Calculated properties

A Zn atom (bonded to 5 O; 3.19 Å from the defect) at interstitial H (charge -1; as H on metal; nearest metals Ga at 1.7 Å, Ga at 1.8 Å, Ga at 2.7 Å, Ga at 2.9 Å and Zn at 3.2 Å) in amorphous In-Ga-Zn oxide (In:Ga:Zn = 1:4:1) was studied in LAK on r2SCAN geometries (remark: such values missed their lab check; a learned potential made the glass; usually not the lowest form at this charge), where its QCC C_Q for Zn-67 equals 16.4 MHz.
An O substitutional on As in zinc-blende AlAs (overall spin moment 1 μB when the defect charge is 0, 0 μB when it is -1) was studied in r2SCAN (remark: one vibration describes it poorly; from an extrapolated curve; such barriers missed their lab check, and real ones can be far lower), where its classical activation energy for hole capture at charge -1, from the CC diagram equals 0.14 eV.
Within r2SCAN+rVV10, the reaction O-H* + Sn(iPr)(NMe2)3 → O-Sn(iPr)(NMe2)2* + HNMe2 (first ligand exchange) on OH-functionalized amorphous InGaZnO4 (6.9 groups/nm²) (slab area 1.16 nm² per cell) (remark: one patch of a glass that a learned potential made) is found to have a TS bond length of the new H-N bond of 1.38 Å, a TS bond length of the new Sn-O bond of 2.22 Å, a TS bond length of the scissile O-H bond of 1.13 Å, a TS bond length of the scissile Sn-N bond of 2.22 Å and a lower limit on ν_i of the TS imaginary mode of 546 cm⁻¹.
An O atom (bonded to 1 Ga and 3 Zn; 2.75 Å from the defect) at an O vacancy holding one H (charge -1; as H on metal; the missing O was bonded to 1 Ga and 3 Zn; nearest metals Ga at 1.7 Å, Zn at 1.8 Å, Zn at 2.3 Å, Zn at 2.6 Å and Zn at 3.1 Å) in amorphous GaZnO_x (Ga/Zn = 1/5) was studied in r2SCAN (remark: such values missed their lab check; a learned potential made the glass; it may ionize in a larger cell; metals trap two of the electrons, and in HSE06 such forms are almost never as stable as charge +1), where its ¹⁷O quadrupole coupling constant (C_Q) equals 3.15 MHz and its quadrupolar asymmetry parameter η_Q equals 0.20.
Within PBEsol, the Σ3 symmetric tilt grain boundary in fcc Au with boundary plane (111) and tilt axis [1-10] (uniaxial strain along the GB normal at 0 K with no lateral strain, 12-site bicrystal supercell, shortest dimension 2.9 Å, 14 Å between GBs, E_cut = 450 eV, zero strain at the clean bicrystal length, positive in tension) (remark: not fully relaxed) is found to have a normal stress at 18% elongation of 9.6 GPa and a normal stress at 21% elongation of 9.2 GPa.
A W substitutional on Si in zinc-blende SiC (3C polytype, charge 0, spin 1, about Td symmetry, nucleus: Si with 4 C at 1.87 to 1.89 Å, 3.12 Å from the atom with the most spin, mean of 12 alike) was studied in DD-PBE0 on HSE06 geometries (remark: the isotropic part lacks core polarization), where its ²⁹Si Fermi contact term equals -30.1 MHz and its ²⁹Si dipolar hyperfine coupling T (A∥ = a_iso + 2T) equals -1.54 MHz.
An F atom (bonded to Ge of the surface; accepting an H bond from F) of reacted F2 (split into HF (with H from the slab, with no bond to the surface) and F (on Ge)) on dimerized Ge(100) (2×1) with a monolayer of H, one on each dimer atom (adsorbate coverage of 0.78 per nm²) was studied in HSE06 ΔSCF on r2SCAN+rVV10 geometries (remark: other products may be lower), where its F 1s binding energy (referenced to the vacuum level of the adsorbate-free surface, calibrated to one measured line) equals 689.30 eV.
Within RPBE on rescaled rev-vdW-DF2 geometries, F at a subsurface interstitial site of Cu(100) (areal fluorine concentration 1.7 nm⁻², lowest-energy configuration with the atom 2.15–4.3 Å below the surface) (remark: the same calculation in rev-vdW-DF2 missed its lab check on pure metals; reference state: has an imaginary mode, so a lower structure may lie near) is found to have an energy relative to adsorbed F of 3.05 eV.